Simulation summary

| compound | case | method | result |
|---|---|---|---|
| encounter complex of IrF<sub>6</sub> and CH<sub>3</sub>C(O)OH in the gas-phase protolysis yielding Ir(CH<sub>3</sub>C(O)O)F<sub>5</sub> and HF | quartet | ωB97X-D3(BJ) | Ir-F distance (bond that the reaction breaks) 2.01 Å; Ir-F Mayer bond order (bond that the reaction breaks) 0.46; H-O distance (bond that the reaction breaks) 1.15 Å; H-O Mayer bond order (bond that the reaction breaks) 0.58; Ir-O distance (bond that the reaction forms) 3.72 Å; Ir-O Mayer bond order (bond that the reaction forms) 0.00 |
| transition state for the gas-phase protolysis reaction Ir(CH<sub>3</sub>O)<sub>2</sub>F<sub>4</sub> + CH<sub>3</sub>OH → Ir(CH<sub>3</sub>O)<sub>3</sub>F<sub>3</sub> + HF | quartet path | ωB97X-D3(BJ) | Ir-F distance (breaking bond) 2.80 Å; Ir-F Mayer bond order (breaking bond) 0.15; H-O distance (breaking bond) 1.75 Å; H-O Mayer bond order (breaking bond) 0.04; Ir-O distance (forming bond) 2.83 Å; Ir-O Mayer bond order (forming bond) 0.09 |